PBEsol predicts that Sc2TiSiO7 [Cm] has a minimum nearest-neighbour distance of 1.627 Å. PBE predicts that thortveitite-type Cd2As2O7 [C2/m] has a minimum nearest-neighbour distance of 1.708 Å. LDA predicts that Pt2S2SeTe [Cm] has a minimum nearest-neighbour distance of 2.369 Å. PBEsol predicts that Ti5Te2Se2 [C2/m] has a minimum nearest-neighbour distance of 2.553 Å. PBE gives W2MoSi4Ge2 [C2] a minimum nearest-neighbour distance of 2.565 Å. PBEsol gives Ga3Al2AsSb4 [Cm] a minimum nearest-neighbour distance of 2.471 Å. PBEsol predicts that IrPtGeSi [P21/m] has a minimum nearest-neighbour distance of 2.379 Å. r2SCAN gives hafnium zirconate [Pc] a minimum nearest-neighbour distance of 2.030 Å. PBEsol gives Sb4AsPS4 [Cm] a minimum nearest-neighbour distance of 2.330 Å. r2SCAN predicts that Mg4Zn3O7 [C2/m] has a minimum nearest-neighbour distance of 2.089 Å. PBE predicts that TaNbO5 [Cm] has a minimum nearest-neighbour distance of 1.793 Å. PBE predicts that HfZrSi2 [P21/m] has a minimum nearest-neighbour distance of 2.473 Å. LDA predicts that FeAsS [P21/c] has a minimum nearest-neighbour distance of 2.147 Å. PBEsol gives WMoSi4 [C2/m] a minimum nearest-neighbour distance of 2.586 Å. PBEsol gives RuCoNi [P21/m] a minimum nearest-neighbour distance of 2.469 Å. PBE gives LiSn [P2/m] a minimum nearest-neighbour distance of 2.980 Å. PBEsol predicts that mohite (dicopper tin trisulfide) has a minimum nearest-neighbour distance of 2.264 Å. PBEsol predicts that YSc3In2N6 [C2/m] has a minimum nearest-neighbour distance of 2.246 Å. PBEsol gives Pd2TeSe3 [P21] a minimum nearest-neighbour distance of 2.546 Å. PBE gives KFeSe2 [C2/c] (remark: not the ground state) a minimum nearest-neighbour distance of 2.332 Å. r2SCAN predicts that Ge2BiSbTe5 [Cm] has a minimum nearest-neighbour distance of 2.736 Å. PBE predicts that NaMnF4 [P2_1/c] has a minimum nearest-neighbour distance of 1.853 Å. PBE gives CaLaCu4Ge4 [C2/m] a minimum nearest-neighbour distance of 2.455 Å. PBEsol gives InGa4As3Sb2 [Cm] a minimum nearest-neighbour distance of 2.467 Å. PBE gives ZrTiSi4 [P2_1/m] a minimum nearest-neighbour distance of 2.413 Å. PBE predicts that baddeleyite-type NbNO [P21/c] has a minimum nearest-neighbour distance of 1.989 Å. PBEsol predicts that a (001) slab of rock-salt lithium chloride (7.7-Å-thick slab) (remark: doubtful) has a minimum nearest-neighbour distance of 2.441 Å. PBEsol predicts that monoclinic hafnium dioxide [P2_1/c] has a minimum nearest-neighbour distance of 2.029 Å. PBEsol gives IrPtSi2 [P21/m] a minimum nearest-neighbour distance of 2.395 Å. PBE predicts that Cd4SSe3 [Cm] has a minimum nearest-neighbour distance of 2.590 Å. PBE predicts that AgCuAl2 [Cm] has a minimum nearest-neighbour distance of 2.653 Å. PBEsol predicts that SnSi3CGe3 [Cm] has a minimum nearest-neighbour distance of 1.918 Å.